With SevenNet-l3i5 (machine-learned potential), we obtain for TiPt2Zn2 intermetallic in C2/m (remark: without LO-TO splitting) a highest optical phonon frequency at Γ of 221 cm^-1. With PBEsol, we obtain for Ga12Al6O2N13As3 in P31m (mid pair) (remark: doubtful: the cells may differ in a second way, such as a distortion that only some of them made, so their differences needn't come from the stated change) an energy of the pair relative to the two isolated defects of -2.011 eV. Calculations on a sheet of Pt3PdS8 in R-3m (1 layer) with LDA (remark: doubtful: it includes the strain energy of another functional's geometry) yield an enthalpy of formation of -0.43 eV atom⁻¹. With r2SCAN, we obtain for a neutral O vacancy (next to 1 Sn) in Ba4SrSn3O12 in Im-3m (40-atom cell) a DOS within ~0.4 eV of EF of 0.656 states/eV per atom. Calculations on the (11-20) surface of Y3ScC2Se2 in P3m1 (5.5 Å film) with r2SCAN yield an E_vac − E_VBM of 3.66 eV. Calculations on Se_Cl (next to 5 Ag and 1 Na) in NaAg2Cl3 (sodium silver chloride) in I4/mmm (site fraction 1/15) with r2SCAN yield an a-axis lattice constant of 3.909 Å, a length of lattice vector c of 16.91 Å, a mean distance between the dopant and its 6 nearest neighbours of 2.718 Å and a volumetric strain based on volume per atom of 0.100 %. With HSEsol, we obtain for the (101) surface of Au8Al intermetallic in I4/mmm (d_slab = 3.6 Å) (remark: doubtful) a work function φ of 5.18 eV. With r2SCAN, we obtain for RhCo2Ni2Al5 intermetallic in P4/mmm an a-axis lattice constant of 2.896 Å, a length of lattice vector c of 14.22 Å, a volumetric mass density of 6.585 g/cm3, a ⟨dNN⟩ of 2.478 Å and a shortest interatomic distance of 2.461 Å. Calculations on Vac_V^× in Y2VIr3 intermetallic in R-3m (24-atom host supercell) with HSE06 yield a DOS within ~0.4 eV of EF of 0.403 states/eV per atom. Calculations on RhGaSb in F-43m with PBEsol+DMFT yield a maximum long-time d-shell magnetic moment in the paramagnetic phase of 0.017 μ_B and a maximum instantaneous local moment of a d shell of 1.119 μ_B. Calculations on Pd3ZnIn2 intermetallic in P4/mmm with WC yield a DOS within ~0.2 eV of EF of 0.360 states/eV per atom. With HSE06, we obtain for the (10-10) surface of IrCo4Pt intermetallic in P-3m1 (d_slab = 9.0 Å) (remark: doubtful: it includes the strain energy of another functional's geometry) a γ_surf of 1.84 J/m². Calculations on Ag2Cu3Al intermetallic in P2/m with r2SCAN yield an enthalpy of formation of -0.02 eV atom⁻¹. With PBEsol, we obtain for Ta2S3 in P21/m (remark: without LO-TO splitting) a highest optical phonon frequency at Γ of 414 cm^-1. With PBEsol, we obtain for CaHfV2O8 (calcium hafnium vanadium oxide) in I-4m2 an enthalpy of formation of -2.93 eV atom⁻¹. With MS-B86bl, we obtain for MgZn2CdO4 in Pmmm an electron band mass of 0.18 mₑ. With SG4, we obtain for Hf2CrSi2 (hafnium chromium silicide) in P4/mbm an average volume per atom of 15.7 Å³ per atom. Calculations on Ir2Cu3Al5 intermetallic in C2/m with HISS yield a DOS within ~0.4 eV of EF of 0.244 states/eV per atom. With r2SCAN, we obtain for the (110) surface of Pd5Ag3 intermetallic in Fmmm (d_slab = 9.1 Å) a calculated energy band gap of 0.00 eV. Calculations on Pb_Ge in Zr4Co7Ge6 (zirconium cobalt germanide) in Im-3m (site fraction 1/12) with r2SCAN yield a DOS within ~0.4 eV of EF of 0.543 states/eV per atom. With HISS, we obtain for a sheet of WSTe an E_vac − E_VBM of 5.45 eV. Calculations on Ba substituting for Cs (14-fold site) in Cs5CuAs2 in R-3m (1 in 20) with r2SCAN yield a net spin magnetic moment per cell of 1 μ_B and a largest atomic spin magnetic moment of 0.109 μ_B. Calculations on Ge4SeTeS2 in Pm with rVV10 yield a ΔE_mix vs. Pm Ge4SeTe3 and Pm Ge4SeS3 of 23.36 meV atom⁻¹. With r²SCAN+D3(BJ), we obtain for Bi3Se4 in R-3m a DOS within ~0.4 eV of EF of 0.373 states/eV per atom. Calculations on the (100) surface of PtAgCu2 intermetallic in I4/mmm (d_slab = 8.0 Å) with WC (remark: doubtful) yield a DOS within ~0.2 eV of EF of 0.379 states/eV per atom. Calculations on the (100) surface of Cs2MgBr4 (cesium magnesium bromide) in I4/mmm (d_slab = 13.4 Å) with r²SCAN+SOC yield an E_vac − E_VBM of 5.65 eV. With PBEsol, we obtain for the (010) surface of Cr3C (chromium carbide) in Pnma (d_slab = 9.9 Å) a DOS within ~0.2 eV of EF of 1.003 states/eV per atom. With r2SCAN, we obtain for Co6Fe3Al2In intermetallic in Immm an average volume per atom of 11.9 Å³ per atom. Calculations on Ba2Pt3CuGe4 (barium platinum copper germanide) in C222 with HSE06 yield a DOS within ~0.4 eV of EF of 0.395 states/eV per atom. Calculations on the (001) surface of HfFeGe in P4/nmm (6.2 Å film) with r2SCAN yield a γ_surf of 1.12 J/m². With PBEsol, we obtain for Ir_Co in VCo2Ga intermetallic in Fm-3m (6.25% Ir doping) (remark: doubtful: the average over energy may be far from the value at the Fermi level itself, and can even change the other way) a DOS within ~0.4 eV of EF of 0.759 states/eV per atom. With PBEsol, we obtain for the (010) surface of RbBeCl3 in Cmc21 (20.6 Å film) an E_vac − E_VBM of 6.80 eV.